DFT results

Ti2CO2 [I-4m2], biaxial ε∥ = -1.2%, (110) plane by PBE+D3(BJ) -> strain perpendicular to the (110) plane 0.981 %
NaLaHf2O6 [I-42m], biaxial ε∥ = -2%, (110) plane by r2SCAN meta-GGA -> strain perpendicular to the (110) plane 1.218 %
alpha-cristobalite germanium(IV) oxide, biaxial ε∥ = -1.6%, (110) plane by DFT (PBEsol) -> strain perpendicular to the (110) plane 0.936 %
WCrO4 [P-42_1m], biaxial ε∥ = -1.5%, (110) plane by DFT (PBEsol) -> strain perpendicular to the (110) plane 0.500 %